Simulation summary

| formula | space group | theory | remark | energy of mixing from LiO and NaO in the C2/m structure [meV/atom] |
|---|---|---|---|---|
| LiNaO2 | Cm | RPA@r²SCAN | doubtful: the cell and its end members may not have kept one structure | 6.235 |